Calculated properties

Compound, Space group, Functional, Result
CuV2(P2O7)2, "P21/c, monoclinic", r2SCAN+U, "electrons per atom (filled shells, Cu 3d) 9.2; band centre from the valence band top (filled shells, Cu 3d) -3.16 eV; electrons per atom (filled shells, V 3d) 3.0; band centre from the valence band top (filled shells, V 3d) -2.46 eV; electrons per atom (filled shells, P 3p) 1.1; band centre from the valence band top (filled shells, P 3p) -7.10 eV"
Rb2Cd(CO3)2, R-3m, r2SCAN, field gradient Vzz (Rb) 4.93 ×10²¹ V/m²; field gradient's asymmetry (Rb) 0.00; quadrupole coupling size (Rb) 15.9 MHz; highest NQR line (Rb) 7.96 MHz; field gradient Vzz (Cd) 3.09 ×10²¹ V/m²; field gradient's asymmetry (Cd) 0.00
AuSn2Bi, "R3m, rhombohedral", r2SCAN+rVV10, unscreened plasma energy of free electrons 7.45 eV; least unscreened plasma energy over polarisations 6.33 eV; lowest plasmon 12.37 eV; plasmonic quality −ε1/ε2 at 633 nm 1.2; sunlight absorbed by an opaque piece 21 %; daylight through a 10 nm film 21 %
V5Pt, "C2/m, monoclinic", r2SCAN, colour CIELAB (L*) 81; colour CIELAB (a*) 4; colour CIELAB (b*) 3; colour CIELAB (C*) 4
Li2AgNpS4, P2/m, r2SCAN, mean Bader basin volume (Li) 3.8 Å³; mean Bader basin volume (Ag) 17.6 Å³; mean Bader basin volume (Np) 18.2 Å³; mean Bader basin volume (S) 27.5 Å³
Sr2Au3Zn, "Fmmm, orthorhombic", r2SCAN, wavelength (dip in reflectance) 620 nm; reflectance (dip in reflectance) 48 %
KHgMnCl5, C2/c, r2SCAN+U+rVV10, energy above hull 59 meV/atom; density 3.55 g/cm³; formation energy with spin-orbit coupling -1.424 eV/atom
C12H12CdN4O5S, P-1, r2SCAN+rVV10 shifted to the HSE06 gap, refractive index at 589 nm (at 43° from a) 1.63; refractive index at 589 nm (at 35° from c) 1.83; refractive index at 589 nm (at 34° from b) 1.87
PbTa3S6, P63/mcm, r2SCAN, states at Fermi level with spin-orbit coupling 0.27 per eV per atom
LiZnPO4·H2O, "Pca21, orthorhombic", r2SCAN shifted to the HSE06 gap, refractive index at long wavelengths 1.56; electronic permittivity 2.45; refractive index at 589 nm 1.58; birefringence at long wavelengths 0.003; birefringence at 589 nm 0.003; Abbe number 76
RaSiAs2, "I-42d, tetragonal", HSE06, theoretical band gap 1.19 eV
SrCdCoF6, "P-31c, trigonal", r2SCAN+U shifted to the HSE06 gap, onset of direct absorption at 1 per μm 5.91 eV; theoretical onset above band gap 1.60 eV; onset of direct absorption at 10 per μm 7.60 eV; direct absorption at 589 nm 0.00 per μm; efficiency of an ideal solar cell 0.5 μm thick by direct absorption 0.0 %
Cs4AuI2Br, P2/m, r2SCAN+rVV10, hole mass (along b) 3.0 m_e; hole mass (at 4° from [10−1]) 3.6 m_e; hole mass (at 4° from [101]) 6.9 m_e
Cs2NiCo3F12, "C2/m, monoclinic", r2SCAN+U, electron mass (along b) 3.0 m_e
Ba2IrInN, P4/mmm, r2SCAN+rVV10, states at the Fermi level 0.47 per eV per atom
Li3Ba2USe6, "C2/m, monoclinic", HSE06, theoretical least direct gap 2.18 eV